Crystal	Symmetry	System	Theory	Remark	Result	experimental value
SnTiSe4	P-3m1	-	r²SCAN+D3(BJ)	-	enthalpy of formation -0.8 eV per atom	-
Ge1 H2 O4 Sr1	I-42d	-	HSE06@PBE	-	calculated VBM–CBM gap 6.1 eV	-
Nb2 S5 Se2 Te1 W2	Pm	under +3.38% shear between [010] and [100]	r²SCAN+D3(BJ)	-	average nearest-neighbour interatomic distance 2.467 Å; minimum distance from S to its nearest neighbors 2.403 Å; longest S bond length in the first coordination shell 2.447 Å	-
CsPbCl2Br perovskite	P4/mmm	under uniaxial strain of -3% in the [100] direction	SevenNet-l3i5 (machine-learned potential)	without LO-TO splitting	highest phonon wavenumber at q = 0 (without LO–TO splitting) 144 1/cm	-
AuCuSn2	Pmma	-	DFT (PBEsol)	-	DOS within ~0.2 eV of EF 0.348 states/eV per atom	-
antiperovskite Mn3PdN	Pm-3m	spins alternating (111) planes	DFT (PBE)	-	average nearest-neighbour interatomic distance 2.110 Å	-
R-phase BFO	-	-0.75% equibiaxial strain in (0001)	PBE+U	-	magnetic moment per atom 0.0 μB per atom	BiFeO3 (perovskite): saturation moment per atom = 0.01 μB (in a saturating field, 5 K, weak ferromagnetism of canted antiferromagnet, epitaxial film, SQUID magnetometry)
Ge1 Sb2 Se1 Te3	-	free-standing 2D crystal	DFT (PBEsol)	-	lattice constant a 4.130 Å; average nearest-neighbour interatomic distance 2.913 Å; thickness d from the bottommost to the topmost atom 10.63 Å; minimum distance from Te to its nearest neighbors 2.781 Å; longest Te bond length in the first coordination shell 3.174 Å	-
TiAl2	Cmmm	-1.5% biaxial strain in the (001) plane	DFT (PBEsol)	-	longest Ti bond length in the first coordination shell 2.927 Å; strain perpendicular to the (001) plane 1.055 %	-
YInN2	P4/mmm	-	DFT (PBEsol)	-	B0 166 GPa	-
Co2 Ni2 Ru1 Si10	R-3m	-	SevenNet-l3i5 (machine-learned potential)	-	average volume per atom 13 A^3/atom	-
Ag1 K5 S3	P-62m	+0.5% equibiaxial strain in (0001)	DFT (PBE)	-	average volume per atom 34 A^3/atom	-
CuAu-ordered InGaP2	P-4m2	-	SCAN	-	average volume per atom 23 A^3/atom	-
Cd7 Hg1 S8	Cm	-	DFT (PBEsol)	-	average volume per atom 25 A^3/atom	-
Fe1 Ni1	R-3m	under uniaxial strain of -2% in the [11-20] direction	MACE-MPA-0 (machine-learned potential)	-	energy relative to the unstrained structure 2.670 meV/atom; uniaxial stress σ (positive in tension) -3.892 GPa	-
Al2 As2 Ga1 P1	P3m1	-	DFT-LDA	-	calculated Eg^dir 1.107 eV	-